First-principles data

Compound, Symmetry, Case, Theory, Remark, Surface energy σ [J m⁻²], experimental value
(100)-oriented Zr2Ti2NbN5 surface, "C2/m, monoclinic", 9.1 Å thick layer, PBE, -, 2.51, -
(100)-oriented costibite CoSbS surface, "Pmn21, orthorhombic", 8.9 Å thick layer, r2SCAN, doubtful: it includes the strain energy of another functional's geometry, 1.28, -
(100)-oriented beta-Ga2O3 surface, "C2/m, monoclinic", 17.9 Å thick layer, PBEsol+D3, doubtful: it includes the strain energy of another functional's geometry, 0.86, -
(11-20)-oriented HgZnS2 surface, "P3m1, trigonal", 5.9 Å thick layer, PBE, doubtful: it includes the strain energy of another functional's geometry, 0.20, -
(10-10)-oriented hcp Zr surface, -, 11.0 Å thick layer, r2SCAN, doubtful: it includes the strain energy of another functional's geometry, 1.80, "Zr (α (hcp), P63/mmc): mean surface energy 1.9 J/m²"
(11-20)-oriented CaBaS2 surface, "R-3m, rhombohedral", 4.2 Å thick layer, SevenNet-0+D3(BJ) (machine-learned potential), -, 0.76, -
(010)-oriented HfZrO4 surface, "Pmmn, orthorhombic", 7.1 Å thick layer, PBE, doubtful: it includes the strain energy of another functional's geometry, 0.94, -
(110)-oriented alpha-Ca surface, -, 9.6 Å thick layer, MEAM (force field), -, 0.47, -